Calculated properties

- half-Heusler PtSbSc (F-43m): RPBE adsorption energy of H by RPBE -0.19 eV
- InO6Tl3 (R3): HSE06 volume 13.8 Å³/atom
- InLiSSe (P-3m1): r²SCAN+rVV10 formation energy -1.02 eV/atom
- AlFe5Rh4 (Amm2), (001) surface plane, slab: large: r2SCAN adsorption energy of O by r2SCAN -0.45 eV
- B2 ruthenium aluminide (Pm-3m), (110) surface plane, sites: 1: RPA, on RPBE's structures adsorption energy of F in the RPA -0.79 eV
- Al2CoHfRu2 (P-3m1): r2SCAN volume 14.0 Å³/atom
- O2Ra (I4/mmm), (001) surface plane: r²SCAN+rVV10 surface energy 0.49 J/m2
- C3MoZr2 (C2/m), (10-1) surface plane: r2SCAN work function 3.44 eV
- Cs2Hg2MgTe4 (Ibam): r2SCAN formation energy -0.83 eV/atom
- AsBiCl3Y (P-3): r²SCAN+rVV10 shear modulus 9 GPa, Young's modulus 22 GPa
- CoRuZr2 (Fm-3m): r2SCAN density 8.35 g/cm³, energy above competing phases 25 meV/atom, cohesive energy 6.09 eV/atom, states at Fermi level 0.41 per eV per atom
- HfO3Sn (R-3): r2SCAN net magnetic moment 0.00 μB/atom